Q: What does PBE give for GeTiO3 (Amm2)?
A: The mean atomic volume is 13 Å³ per atom.